| Compound | Symmetry | Case | Functional | Remark | LTC at 300 K with the defect modelled solely by its mass difference ΔM [W/(m K)] |
|---|---|---|---|---|---|
| 4H-SiC | P63mc | In dopant on a C site, 4H polytype, C(h) site, q = -1, no phonon-carrier scattering, defect concentration 1×10²⁰ cm⁻³, directionally averaged | PBEsol (partly with r2SCAN force constants) + T-matrix and Boltzmann transport | the same calculation in r2SCAN missed its lab check on dopants that give free carriers; from a small supercell, whose images affect the defect strongly | 151 |